Q: What does hybrid DFT (HSE06) give for GaI5Sr in I-4?
A: The E_f is -1.12 eV atom⁻¹.

Task: estimate the r2SCAN+rVV10 result for F2OP3Si in P1.
Answer: E_f -1.83 eV atom⁻¹

Task: estimate the DFT (r2SCAN) result for Ca6N3Na2 in R-3m.
Answer: E_f -0.73 eV atom⁻¹

Task: estimate the r2SCAN+rVV10 result for CaIn2Se4 in R-3m.
Answer: E_f -1.10 eV atom⁻¹

Task: estimate the r2SCAN+rVV10 result for Ca3S4Sn in R3m.
Answer: E_f -1.97 eV atom⁻¹

Task: estimate the DFT (r2SCAN) result for H3InLa2Si in Amm2.
Answer: E_f -0.67 eV atom⁻¹

Task: estimate the DFT (r2SCAN) result for Br3InPb in Cmcm.
Answer: E_f -0.94 eV atom⁻¹

Q: What does r2SCAN+rVV10 give for NbOSb3Sr3 in Pnma?
A: The E_f is -1.42 eV atom⁻¹.

Q: What does DFT (r2SCAN) give for Be3GaLiS5 in P1?
A: The E_f is -1.18 eV atom⁻¹.

Q: What does r2SCAN+rVV10 give for GeMn3S4 in Pm-3m?
A: The E_f is -0.85 eV atom⁻¹.

Q: What does DFT (r2SCAN) give for CsCd4As3 in P-43m?
A: The E_f is -0.16 eV atom⁻¹.

Task: estimate the DFT (r2SCAN) result for vanadium pentoxide in P1 (without spin polarization).
Answer: E_f -2.42 eV atom⁻¹
Experiment gives V2O5 (Pmmn) a formation enthalpy of -373 kcal/mol (298 K).